Computed values

beta-Ga2O3 (C2/m, no. 12), defect pair of a silicon dopant on a gallium site and a beryllium dopant on a gallium site, charge 0, on the Ga site with 4 O at 1.84 to 1.87 Å, atom: Be with 4 O at 1.65 to 1.78 Å, part of the defect by r²SCAN ΔSCF (remark: such values missed their lab check, which had only other elements; functionals differ on Be's initial-state shifts) => initial-state part of the Be 1s shift (relative to Be on Ga's site at charge -1) 0.67 eV, final-state (screening) part of the Be 1s shift (relative to Be on Ga's site at charge -1) 0.01 eV
zinc blende AlAs, defect pair of an arsenic vacancy and a beryllium dopant on an aluminum site, charge 0, atom: Be with 3 As at 2.21 to 2.22 Å, part of the defect by r²SCAN ΔSCF (remark: such values missed their lab check, which had only other elements; one k-point can split like atoms by about 0.3 eV; functionals differ on Be's initial-state shifts) => initial-state part of the Be 1s shift (relative to Be on Al's site at charge -1) 0.62 eV